DFT results

Within HSE, Br(O) in c-In2O3 (lowest-energy configuration for each charge state) (remark: not checked against measurements) is found to have a relaxation volume in charge state +1 with the Fermi level at the valence band maximum of 16.3 Å^3, a defect relaxation volume in charge state +1 at E_F = E_CBM of 22.3 Å^3, a lower bound over defect orientations of the formation energy change per unit tensile biaxial strain in the (001) plane, charge +1, Fermi level at VBM of -208 meV/%, a (dE_f/dε_∥)_max over orientations, (001) biaxial strain, tension positive, q = +1, E_F = E_VBM of -133 meV/%, a rate of change of the formation energy with uniaxial-stress tensile strain along [110], q = +1, Fermi energy at the valence band edge, lowest value over orientations of -133 meV/% and a formation energy change per unit tensile strain under [110] uniaxial stress, highest value over orientations, q = +1, E_F at the valence band maximum of 3 meV/%. Within HSE, Va(Si) in zircon-type HfSiO4 (lowest-energy configuration for each charge state) (remark: the same atoms are lower as another defect; not checked against measurements) is found to have a relaxation volume of the defect with charge 0 of 4.6 Å^3.